We ran HSE06 (partly with r2SCAN force constants) + T-matrix and Boltzmann transport on Nb on Zn's site in ZnInGaO4 (space group R3m) (ordered model, charge +3, no free-carrier scattering, 1e20 defects/cm³, averaged over directions) (remark: the same calculation in r2SCAN missed its lab check on dopants that give free carriers; the real, disordered material conducts heat much less well) and found that its lattice thermal conductivity at room temperature with defect scattering from the mass difference only is 24.5 W/m-K.
When CCHC(C)CO* dissociation into CCHCC* and CO* on Ru(10-11) is calculated with r2SCAN+rVV10//rev-vdW-DF2 (remark: not checked against measurements), the reaction energy at infinite separation of the adsorbed species is -0.75 eV.
When acetylacetone (enol) adsorbed on bare hexagonal La2O3(0001) (molecular adsorption, coverage 0.83 nm⁻²) is calculated with HSE06-D3//r2SCAN+rVV10 (remark: at best metastable, as a reacted form is lower in r2SCAN+rVV10), the ΔE_ads (negative means binding) is -1.76 eV.
When the gas-phase insertion Pt(CH3)3Cp + SiH2 → Pt(SiH2CH3)(CH3)2Cp is calculated with PBE0-D3(BJ)//ωB97X-D3(BJ) (remark: the same calculation in ωB97M-V missed its lab check on activation energies), the Δ‡H at 298 K (singlet PES, referenced to separated reactants) is -19.4 kJ mol⁻¹.
When gaseous RuFCl2 (name: dichlorofluororuthenium) is calculated with binary-encounter-Bethe (BEB) theory on Hartree-Fock orbitals with an ωB97M-V threshold (remark: not checked against measurements; Hartree-Fock's electronic state may differ from DFT's), the σ_ion (total, electron impact, 100 eV) is 10.6 Å², the σ_ion (total, electron impact, 200 eV) is 8.81 Å², the σ_ion (total, electron impact, 500 eV) is 5.38 Å² and the σ_ion (total, electron impact, 1000 eV) is 3.31 Å².
We ran DD-r2SCAN on interstitial H next to interstitial H in 3C-SiC (space group F-43m) (in its lowest form at each charge) (remark: not checked against measurements) and found that its lowest principal elastic dipole moment at charge 0 (positive sign: defect expands the lattice) is 7.5 eV, its intermediate eigenvalue of the elastic dipole tensor in charge state 0 (positive for lattice expansion) is 8.3 eV and its maximum eigenvalue of the elastic dipole tensor P_ij for q = 0 (positive = expansive) is 20.4 eV.
When diffusion of the interstitial H along the (112)[1-10] symmetric tilt grain boundary in C11b WSi2 is calculated with RPBE (remark: not checked against measurements), the segregation energy relative to the same defect in bulk WSi2 (negative = favourable) is -1.05 eV.
When the dissociation of adsorbed CH3NH2 into adsorbed CH3NH and H on the Al/Ir-terminated IrAl(110) surface is calculated with RPBE//rev-vdW-DF2 (remark: not checked against measurements), the reaction energy at infinite separation of the adsorbed species is 0.03 eV.
When the gas-phase ion-pair formation e⁻ + Si(OtBu) → Si⁻ + OtBu⁺ (rearranged) + e⁻ is calculated with B2GP-PLYP-D3(BJ)//ωB97X-D3(BJ) (remark: not checked against measurements), the thermochemical threshold E_th(0 K) is 9.20 eV.
We ran r2SCAN (VASP) on Sn on Au's site at the intrinsic stacking fault on (111) in Au (space group Fm-3m) and found that its ΔV_rel at a site remote from the fault plane is 5.2 Å3.
When the aqueous cleavage of the Si-O bond of Si(CH3)-O at a corner of the cage Si4O6, whose other corners bear H (a cluster model of a low-k organosilicate) by water (microsolvated by 3 additional waters, in pure water, associative channel, not the lowest located) is calculated with LC-ωPBE-D3(BJ)/SMD//B3LYP-D4 (remark: this method missed its lab check), the Gibbs free energy barrier at 25 °C (largest rise from the reactants or any preceding minimum) is 95.0 kJ mol⁻¹.
We ran r2SCAN+rVV10 on a shorted capacitor of polar (Pca21) Hf0.5Zr0.5O2 (001) between W(110) electrodes (8 cation planes thick, ordered alloy, bcc W strained to fit the film, abrupt single-domain model, polarization counted from cubic fluorite, with 1/2 O added for each outermost cation at its top interface, polarized away from the top interface) (remark: the same calculation in HSE06 missed its lab check) and found that its electron barrier Φ_e at the interface with negative bound polarization charge is 1.71 eV, its electron barrier Φ_e at the interface with positive bound polarization charge is 1.90 eV, its hole barrier height for polarization directed away from the interface is 2.89 eV and its p-type SBH (polarization into the interface) is 2.70 eV.
We ran RPBE on one Cu adatom on a bare (010)-oriented NiSi surface (Pnma cell with its shortest axis along b) (remark: the same calculation in r2SCAN+rVV10 missed its lab check on barriers; the adatom is metastable, as it's lower once it enters or rearranges the surface; the thin slab distorts; the surface is metastable, as it has a lower form) and found that its minimum activation energy for surface diffusion by hopping is 0.391 eV and its ΔE_hop, second easiest direction is 1.097 eV.
When an ordered monolayer of the carboxylic acid C7H6O2 (R-COOH → RCOO* + ½ H2, R = phenyl) on adsorbate-free Co(0001) surface (molecules packed at 3.17 per nm², 1 to a cell) is calculated with BEEF-vdW on rev-vdW-DF2 geometries (remark: not checked against measurements; uncertain by about 0.2 μB), the spin moment of the ferromagnetic slab after coating minus that before is 0.0 μB per molecule.
When an In atom (neighbours O at 2.12, 2.15, 2.30, 2.31, 2.39 and 2.58 Å; H at 1.84 Å; nearest metal In at 3.14 Å; 1.84 Å from the defect) at interstitial H (charge -1; as H on metal; nearest metals In at 1.8 Å, In at 2.0 Å, In at 2.2 Å, In at 3.0 Å and In at 3.4 Å) in amorphous form of In2O3 is calculated with r2SCAN ΔSCF (remark: not checked against measurements; a learned potential made the glass; usually not the lowest form at this charge; includes a lasting rearrangement of the glass; without the cell's charged background, about 0.2 eV higher per unit of positive charge), the ΔE_B(In 3d) with respect to the pristine-film In average is 0.09 eV.
We ran ωB97X-D3(BJ) on gaseous GeMeCl⁻ (doublet, anion of: chloro(methyl)germanium) and found that its Ge–C distance is 2.032 Å, its Ge–Cl distance is 2.356 Å and its C–Ge–Cl angle is 93 °.
When nickel impurity atoms dissolved in TiN (titanium mononitride) (space group Fm-3m) (Δμ_i ≤ 0 and vacancy E_f ≥ 0 as the only bounds on the rich limits, no limits from other compounds) is calculated with r2SCAN (remark: this method missed its lab check; may not be converged with the cell's size; this route is in doubt), the Ti-rich equilibrium activation enthalpy of diffusion via V_Ti, with its most stable site as the zero of energy is 5.83 eV and the N-rich equilibrium activation enthalpy of diffusion via V_Ti, with its most stable site as the zero of energy is 2.89 eV.
When the reaction SiH3SiH2SiH2* → SiH3SiH2* + SiH2* on Si-terminated Mo5Si3(110) is calculated with harmonic transition-state theory on optB88-vdW//rev-vdW-DF2 (remark: the same calculation in rev-vdW-DF2 missed its lab check on barriers), the log10 of the reverse reaction rate per site in s⁻¹ at unit coverages and 300 °C is 1.3.
We ran harmonic transition-state theory on optB88-vdW//rev-vdW-DF2 on Mo(NH2)(CO)* dissociation to Mo(NH)(CO)* and H* on the Mo/N termination of β-Mo2N(001) (remark: the same calculation in rev-vdW-DF2 missed its lab check on barriers) and found that its decadic logarithm of the forward rate coefficient in s⁻¹ at 200 °C is 0.5, its decadic logarithm of the forward rate coefficient in s⁻¹ at 300 °C is 2.7, its decadic logarithm of the forward rate coefficient in s⁻¹ at 400 °C is 4.3 and its log10 of the reverse reaction rate per site in s⁻¹ at unit coverages and 300 °C is 1.8.
We ran HSE06 on r2SCAN geometries on an O atom (bonded to 1 In, 1 Ga and 1 Zn; 2.50 Å from the defect) at interstitial H (charge +1; as a hydroxyl; nearest metals Zn at 2.2 Å, Ga at 2.5 Å, In at 2.6 Å, In at 2.9 Å and In at 2.9 Å) in non-crystalline In–Ga–Zn oxide with [In]:[Ga]:[Zn] = 3:1:2 (remark: such values missed their lab check; a learned potential made the glass) and found that its ¹⁷O quadrupolar coupling constant C_Q is 5.36 MHz.
We ran scalar-relativistic r2SCAN on an isolated pair of neutral B and Pt atoms (lowest electronic state found, spin-unrestricted) and found that its difference between the numbers of majority- and minority-spin electrons at 0.5 Å is 1, its difference between the numbers of majority- and minority-spin electrons at 0.6 Å is 1, its difference between the numbers of majority- and minority-spin electrons at 0.7 Å is 1, its difference between the numbers of majority- and minority-spin electrons at 0.8 Å is 1, its difference between the numbers of majority- and minority-spin electrons at 0.9 Å is 1 and its difference between the numbers of majority- and minority-spin electrons at 1 Å is 1.
We ran PBEsol on L12 MgAg3 (remark: not checked against measurements) and found that its areal ballistic conductance for transport normal to the (001) plane is 0.837 ×10¹⁵ S/m², its areal ballistic conductance for transport normal to the (110) plane is 0.902 ×10¹⁵ S/m², its areal ballistic conductance for transport normal to the (111) plane is 0.882 ×10¹⁵ S/m² and its ballistic conductance per area, mean over all planes is 0.875 ×10¹⁵ S/m².
We ran ωB97M-V//ωB97X-D3(BJ) on the gas-phase ion-pair formation e⁻ + TeH(tBu) → Te(tBu)⁺ + H⁻ + e⁻ (remark: not checked against measurements) and found that its thermochemical threshold E_th(0 K) is 9.92 eV.
When the decomposition of surface-bound SiHF3 to surface-bound SiF3 and hydrogen adatom on Ir(211) is calculated with rev-vdW-DF2 (remark: this method missed its lab check; it probably has a faster way to split; DFT didn't follow the whole path), the intrinsic activation energy of the surface step, from the adsorbed reactant is 0.64 eV and the apparent activation barrier, referenced to the gas-phase reactant is 0.38 eV.
When off-center N_Ni in NiAl (nickel monoaluminide) (space group Pm-3m) is calculated with PBEsol + defect scattering theory (remark: not checked against measurements), the residual resistivity increase per at.% of defects, dilute limit is 13.3 μΩ cm per at.%.
We ran LAK on r2SCAN geometries on a Ga atom (with a share of the trapped electrons; neighbours O at 1.94, 1.96, 2.00 and 2.28 Å; nearest metal Ga at 2.54 Å; 1.53 Å from the defect) at an O vacancy (charge 0; the missing O was bonded to 3 Ga; nearest metals Ga at 1.5 Å, Ga at 1.7 Å, Ga at 2.0 Å, Ga at 2.8 Å and Ga at 3.1 Å) in amorphous form of Ga2O3 (remark: such values missed their lab check; a learned potential made the glass) and found that its gallium-71 quadrupolar coupling C_Q is -25.8 MHz and its quadrupolar asymmetry parameter η_Q is 0.26.
We ran HSE06 on interstitial hydrogen near the interface between amorphous Al2O3 and the underlying amorphous In3GaZn2O8 (amorphous Al2O3 layer, 0.2 Å away from interface 2, bonded to 1 oxygen when the charge is +1 and to 1 gallium when it is -1) (remark: one site in one model; one charge is only metastable; this method missed its lab check) and found that its thermodynamic charge-state transition energy (+1/-1) measured from the valence band top of amorphous In3GaZn2O8 is 3.54 eV, its E_c − E(+1/-1), amorphous In3GaZn2O8 is -1.28 eV, its thermodynamic charge-state transition energy (+1/-1) measured from the valence band top of amorphous Al2O3 is 4.04 eV and its E_c − E(+1/-1), amorphous Al2O3 is 1.40 eV.
When one Re atom on freestanding single-layer h-BN with an isolated N monovacancy (as adsorbed, incident from above, supercell with 71 atoms in the sheet) is calculated with HSE06+rVV10 on r2SCAN+rVV10 geometries, the HOMO level, with the atom-side vacuum level as zero is -4.72 eV and the bottom empty electronic level, measured from the vacuum level on the side where the atom sits is -2.37 eV.
We ran LAK with a full core hole on r2SCAN geometries on an O atom (neighbours Ga at 1.88 Å (which has 4 O), Zn at 2.17 Å (4 O), In at 2.20 Å (6 O), In at 2.23 Å (5 O); 2.69 Å from the defect) at an O vacancy (charge +2; the missing O was bonded to 3 In and 1 Ga; nearest metals Ga at 2.1 Å, In at 2.5 Å, In at 2.5 Å, In at 2.7 Å and In at 3.3 Å) in amorphous In-Ga-Zn oxide (In:Ga:Zn = 3:1:1) (1 eV broadening, energy scale calibrated to ZnO's measured peak) (remark: such values missed their lab check; a learned potential made the glass) and found that its O K-edge absorption threshold (taken at a cross-section of 0.25 Mb) is 531.53 eV, its center of gravity of the O K-edge absorption from 528 to 548 eV is 538.35 eV, its oxygen K-edge absorption peak energy (1st of 3 peaks) is 534.5 eV, its O K-edge NEXAFS peak energy (2nd peak out of 3) is 538.9 eV and its photon energy at the 3rd of 3 O K-edge absorption maxima is 544.0 eV.
When the reaction SiN(C(CH3)(NCH3))(CH3)* → Me-amd* + Si* on Co/Si-terminated CoSi(100) (Me-amd: N,N'-dimethylacetamidinate) is calculated with harmonic transition-state theory on r2SCAN+rVV10//rev-vdW-DF2 (remark: the same calculation in rev-vdW-DF2 missed its lab check on barriers; no saddle, as the path falls straight to the products; the slab's lower magnetic state isn't used), the decadic logarithm of the forward rate coefficient in s⁻¹ at 200 °C is 12.2, the decadic logarithm of the forward rate coefficient in s⁻¹ at 300 °C is 12.4, the decadic logarithm of the forward rate coefficient in s⁻¹ at 400 °C is 12.5 and the log10 of the reverse reaction rate per site in s⁻¹ at unit coverages and 300 °C is 6.5.
We ran HSE06+D3(BJ) + transition-state theory with a kT/h prefactor on V_O near the interface of amorphous HfO2 deposited on monolayer MoS2 (3.1 Å into the amorphous HfO2 from interface 1, total charge +1, reaction: H in the O vacancy → the vacancy + H on a nearby anion) (remark: one path at one site in one model; the products have a lower arrangement; not checked against measurements) and found that its log10(k_rev/s⁻¹) with zero-point energy correction at 125 °C is 8.9 and its log10(k_rev/s⁻¹) with zero-point energy correction at 400 °C is 10.7.
We ran PBEsol on the band of the scissor of GeH2 bonded to Ge (mixed with the scissor of GeH2 bonded to Ge and Si; one mode per cell) at the reacting site after the step Ge2H6(g) → Ge2H5* + H* (at neighbouring atoms of two dimers in one row (bare Si and bare Si)) on adsorbate-free Si(001)-(2x1) (computational cell 2.4 nm² in area) (remark: not checked against measurements; the product may have lower forms; rough, from few k-points) and found that its infrared intensity per cell, sum of the two in-plane polarizations is 120 km/mol.